DFT results

Hf4C3O [Cmmm]
functional: r2SCAN meta-GGA
mass per unit volume: 12.92 g/cm^3
decomposition energy ΔEd (compound minus competing phases): 27 meV per atom
E_coh per atom: 7.93 eV per atom
DOS at EF: 0.20 per eV per atom

BiIn3Te2 [I4/mmm]
functional: vdW-DF-cx
mass per unit volume: 7.54 g/cm^3
decomposition energy ΔEd (compound minus competing phases): 16 meV per atom
DOS at EF: 0.36 per eV per atom

Nb4AlC2 [Cmcm]
functional: r2SCAN meta-GGA
mass per unit volume: 7.14 g/cm^3
decomposition energy ΔEd (compound minus competing phases): 46 meV per atom
E_coh per atom: 6.91 eV per atom
DOS at EF: 0.41 per eV per atom

Tl2HgGeTe4 [I-42m]
functional: r²SCAN+rVV10
mass per unit volume: 7.84 g/cm^3
decomposition energy ΔEd (compound minus competing phases): -15 meV per atom
E_coh per atom: 2.68 eV per atom